First-principles data

bare CoSi2(111), ending in a Si-Co-Si trilayer, F atom (in F5W; bonded to W; one of 3 alike) of reacted WF6 (split into F5W (on Co and Si) and F (on Si)), coverage 0.91 per nm² | r2SCAN+rVV10 (remark: other products may be lower) | F–W bond length: 1.83 angstrom | height along the surface normal, measured from the adsorbate-free slab's topmost heavy atom: 2.7 angstrom